Simulation summary

With r2SCAN, we obtain for the (11-21) surface of LiPd (P-6m2) a work function φ of 3.3 eV.

With r2SCAN, we obtain for the (110) surface of Mg2Rh5SiB2 (P4/mbm) a work function φ of 4.6 eV.

Calculations on the (110) surface of Ir2ZnAl (P4/mmm) with r2SCAN yield a work function φ of 5.0 eV.

With r²SCAN+rVV10, we obtain for a (112) slab of Mg$_{5}$Pd$_{3}$ (I4/mcm, tetragonal) a work function φ of 3.6 eV.

Calculations on the (113) surface of ScPdPt6 (P4/mmm) with r2SCAN yield a work function φ of 5.1 eV.

Calculations on a (001) slab of Fe$_{3}$Co$_{3}$Ge$_{2}$ (Pmmm, orthorhombic) with r2SCAN yield a work function φ of 4.4 eV.

Calculations on a (111) slab of L12 ScPt$_{3}$ (Pm$\bar{3}$m, cubic) with r²SCAN+rVV10 yield a work function φ of 4.9 eV.

Calculations on a (201) slab of La$_{2}$MgSi$_{2}$ (P4/mbm, tetragonal) with r2SCAN yield a work function φ of 3.3 eV.

With r2SCAN, we obtain for the (10-11) surface of CaSmGa (P63/mmc) a work function φ of 2.6 eV.

Calculations on the (010) surface of La2InTe (Cmcm) with r2SCAN yield a work function φ of 3.2 eV.

With RPBE, we obtain for a (110) slab of Ni$_{4}$B$_{3}$ (C2/c, monoclinic) (nonmagnetic calculation) a work function φ of 4.8 eV.

With r2SCAN, we obtain for a (11$\bar{2}$0) slab of Mn$_{5}$Co$_{6}$Ge (P$\bar{3}$m1, trigonal) a work function φ of 4.4 eV.